Simulation summary

## Ta3SiTe6 [Pnma]
r2SCAN+D4 results
density ρ: 8.42 g/cm^3
formation energy ΔEcp relative to the most competing phases: -1 meV/atom
Fermi-level density of states: 0.37 per eV per atom

## Mn6FeCo5 [Immm]
r²SCAN results
density ρ: 7.94 g/cm^3
formation energy ΔEcp relative to the most competing phases: 132 meV/atom
atomization energy per atom: 4.06 eV atom⁻¹
Fermi-level density of states: 0.56 per eV per atom

## Te4O9 [R-3]
r2SCAN+rVV10 results
density ρ: 5.99 g/cm^3
formation energy ΔEcp relative to the most competing phases: -5 meV/atom
atomization energy per atom: 3.83 eV atom⁻¹
experimental value: density = 5.9 g/cm³ (single crystal)

## quicksilver [R-3m], without spin polarization
r²SCAN results
density ρ: 12.34 g/cm^3
atomization energy per atom: 0.46 eV atom⁻¹
Fermi-level density of states: 0.297 per eV per atom
experimental value: Hg (rhombohedral, R-3m): density = 14.26 g/cm³; Hg (solid, R-3m): cohesive energy = 62 kJ/mol, or 0.643 eV per atom (sublimation energy)

## Zr8C4N3 [R-3m]
r²SCAN results
density ρ: 6.73 g/cm^3
formation energy ΔEcp relative to the most competing phases: 20 meV/atom
atomization energy per atom: 7.41 eV atom⁻¹
Fermi-level density of states: 0.25 per eV per atom

## Ba9Ca17PdO27 [Cm], no spin
r2SCAN0 results
density ρ: 4.79 g/cm^3

## Nb4AlC3 MAX phase
r²SCAN results
density ρ: 6.95 g/cm^3
formation energy ΔEcp relative to the most competing phases: 13 meV/atom
atomization energy per atom: 7.16 eV atom⁻¹
Fermi-level density of states: 0.28 per eV per atom
experimental value: density = 6.98 g/cm³

## Sc3GeC [Pm-3m]
r²SCAN results
density ρ: 4.18 g/cm^3
formation energy ΔEcp relative to the most competing phases: -53 meV/atom
atomization energy per atom: 5.57 eV atom⁻¹
Fermi-level density of states: 0.47 per eV per atom

## Na5TbMo4O16 [I41/a]
r²SCAN results
density ρ: 4.12 g/cm^3
formation energy ΔEcp relative to the most competing phases: -2 meV/atom

## rock-salt yttrium monobismuthide
r2SCAN+rVV10 results
density ρ: 7.94 g/cm^3
atomization energy per atom: 4.59 eV atom⁻¹
Fermi-level density of states: 0.115 per eV per atom

## vanadium monotelluride [P4/nmm]
r2SCAN+rVV10 results
density ρ: 5.83 g/cm^3
formation energy ΔEcp relative to the most competing phases: 307 meV/atom
atomization energy per atom: 4.05 eV atom⁻¹

## AgMnF4 [P2_1/c]
r²SCAN results
density ρ: 5.08 g/cm^3

## γ-ZrH [P42/mmc]
r²SCAN results
density ρ: 5.84 g/cm^3
formation energy ΔEcp relative to the most competing phases: -11 meV/atom
atomization energy per atom: 4.49 eV atom⁻¹
Fermi-level density of states: 0.43 per eV per atom

## Pr3Ni6Si2 [Im-3m]
r²SCAN results
density ρ: 7.75 g/cm^3
formation energy ΔEcp relative to the most competing phases: 53 meV/atom
Fermi-level density of states: 0.41 per eV per atom

## cubic barium zirconium oxide [Pm-3m]
r²SCAN results
density ρ: 6.18 g/cm^3
formation energy ΔEcp relative to the most competing phases: -52 meV/atom
atomization energy per atom: 6.85 eV atom⁻¹
experimental value: density = 6.26 g/cm³ (cubic, theoretical density)

## TiV2O6 [Cm]
r2SCAN+U+rVV10 results
density ρ: 4.19 g/cm^3
formation energy ΔEcp relative to the most competing phases: 101 meV/atom